Calculated properties

clean Ir(111) surface, C atom (bonded to 3 H and C) of intact adsorbed (1,5-cyclooctadiene)(ethylcyclopentadienyl)iridium, 0.63 nm⁻² coverage; RPBE ΔSCF on r2SCAN+rVV10 geometries (remark: not checked against measurements; partly dissociated, with a bond stretched by over 18%; a charge-transfer final state, so the main line may lie higher); core-level C 1s binding-energy shift (relative to C bonded to 3 H and C in gaseous Ir(EtCp)(cod), after adding the adsorbate-free surface's work function) -0.25 eV
Ta4N3 (tantalum nitride) in I4/mmm; r2SCAN+rVV10 on rescaled r2SCAN geometries; formation enthalpy -1.10 eV per atom
bare (100)-oriented germanium surface with asymmetric dimers in a primitive (2×2) pattern, C atom (bonded to H, N and 2 C; one of 2 alike) of intact adsorbed SiH3(NiPr2), 0.78 nm⁻² coverage; r2SCAN+rVV10; bonded C–H distance 1.09 angstrom; bonded C–N distance 1.48 angstrom; d_C-C 1.53 angstrom; vertical distance above the highest heavy atom of the adsorbate-free surface 3.4 angstrom
cubic Y2O3 in Ia-3, Ge on Y's site next to interstitial O, charge +2, spin 1/2, on the Y site with 6 O at a mean 2.28 Å, about C1 symmetry, nucleus: Y with 6 O at 2.21 to 2.41 Å, 2.33 Å from the atom with the most spin; r2SCAN on HSE06 geometries; ∫(ρ↑ − ρ↓) dV over the atom's Voronoi cell -0.007 electrons
O at a subsurface interstitial site of W(110), weakest-bound of 6 O_ads per cell (10.5 nm⁻²) taken to its lowest-energy O_sub site ≤ 2.15 Å deep, the rest remaining O_ads; rev-vdW-DF2; O vibrational frequency (lowest of three modes, frozen lattice) 509 cm^-1; O vibrational frequency (second highest of three modes, frozen lattice) 634 cm^-1; frozen-host frequency of the hardest of the three vibrational modes of the oxygen atom 735 cm^-1
initially bare rutile SnO2(110), after adsorbing 4.7 H per nm², 1.29 nm² cell; rev-vdW-DF2//r2SCAN+rVV10 (remark: a rebuilt layer, which a real surface needn't reach; electrons probably enter the slab's conduction band, so it's sensitive to the cell and method; sensitive to the slab's thickness); shift of the vacuum level from the unmodified surface, relative to the potential deep in the slab -2.11 eV
elementary step N2H4* → NH2NH* + H* on CO-covered Ru(0001) with 9.8 preadsorbed CO per nm², slab area 1.02 × 10⁻¹⁴ cm² per cell; r2SCAN+rVV10//rev-vdW-DF2 (remark: not checked against measurements); reaction energy for separately adsorbed reactants and products -0.47 eV
Cu in Fm-3m, cleavage through a sheet of Pd on Cu sites in the (100) plane, 3.92 Pd per nm² or 1 per 4 primitive cells of the plane, neutral cell, cut between atomic planes 1.79 Å apart; r2SCAN+rVV10 on r2SCAN geometries (remark: the same calculation in r2SCAN missed its lab check); change in relaxed ideal work of fracture per Pd atom (energy at the new surface minus that in the bulk, negative if embrittling) -0.09 eV; relative change in relaxed work of separation with respect to the pure crystal -1.4 %
InAlP2 in P-4m2, interstitial Cr; DD-RSH-CAM (remark: a lower state may be missing; less sure for a partly filled d or f shell; this method missed its lab check); (+/2+) thermodynamic transition level above the valence band edge 0.38 eV; (+/2+) thermodynamic transition level below the conduction band edge 1.99 eV
SiO2-covered Si(001), In on Si's site with added H (charge 0; 3.2 Å into the Si from the interface; nearest its centre are H at 1.0 Å, In at 1.0 Å and Si at 2.3 Å) in a stack; PBEsol on HSE06 geometries (remark: atoms' shifts narrowly missed their lab check; one small model of the interface); initial-state O 1s BE with the defect minus that without it, for one atom 4.5 Å from the defect center 0.16 eV; defect-induced chemical shift of the silicon 2p binding energy (initial state, one atom, lower-valued of 2 environments at 4.5 Å from the defect centre) 0.00 eV; defect-induced Si 2p BE shift without final-state effects (one atom 4.5 Å from the defect center, higher signed value of the 2 site types there) 0.07 eV
HF2⁻ attack on a Si(GeH3)3-OH cluster representing SiGe with Si–O bond rupture in aqueous medium, with 3 extra explicit water molecules and 1 M etchant, via an associative route; ωB97M-V/SMD//B3LYP-D4 (remark: this method missed its lab check); gas-phase ΔE_el part of the activation Gibbs energy at 25 °C -62.1 kJ mol⁻¹; continuum solvation contribution to ΔG‡ at 25 °C 54.0 kJ mol⁻¹; contribution of the zero-point energy change to the free energy of activation at 25 °C 0.3 kJ mol⁻¹; ΔH‡_thermal (25 °C, excl. ZPE) -0.6 kJ mol⁻¹; entropy correction (-TΔS) to the Gibbs activation energy at 25 °C 57.8 kJ mol⁻¹
diffusion of Cu along the coincidence interface between Rh(111) and Ti-terminated TiN(111), 16:13 coincidence cell, rotation angle 13.9°, TiN strained by -0.4% and -0.4%; DFT-PBEsol (remark: the same calculation in r2SCAN missed its lab check; an idealized interface); energy of substitutional Cu relative to the lowest-energy Cu configuration there 0.00 eV
thermal ALD of Ni on Ni(111) from NiCp(NO), then O3, doses: 10 Pa for 2 s then 100 Pa for 10 s, with 5 s purges; a mean-field microkinetic model on optB88-vdW//rev-vdW-DF2 (worse than guessing on published processes) (remark: this model missed its lab check; the growth of metal is probably false, as such processes give oxides; the model has no sink for the precursor's carbon, so any that stays limits growth; no sign that the precursor is stable; saturation is unsure, as dense layers rebuild the surface); ALD process window, max. temperature (50–400 °C scanned) 400 °C
ZrCl4 + CH3C(O)OH → Zr(CH3C(O)O)Cl3 + HCl (protonolysis, gas phase); PW6B95-D3(BJ)//ωB97X-D3(BJ) (remark: the same calculation in ωB97M-V missed its lab check on transition metals' reaction enthalpies); ΔH_rxn at 298 K -10.1 kJ mol⁻¹
hydroxylated α-cristobalite SiO2(101) (single silanols, 4.9 OH/nm²), S atom (in C2H7NSSb; bonded to H and Sb) of the adsorbed product of the step O-Sb(NMe2)2* + H2S → O-Sb(NMe2)(SH)* + HNMe2 (earlier: Sb(NMe2)3 binds at O-H and loses NMe2 as HNMe2), 0.61 nm⁻² coverage; r2SCAN on r2SCAN+rVV10 geometries (remark: the product may have lower forms); Q_Bader of S (ground state) -0.39 e
clean Mo(110) surface, band of the O-H stretch of OH bonded to three Mo (one mode per cell) at the reacting site before the step OH* → O* + H* (earlier: OH is adsorbed alone), computational cell 1.1 nm² in area; rev-vdW-DF2 (remark: such values missed their lab check in r2SCAN+rVV10); harm. freq. 3606 cm^-1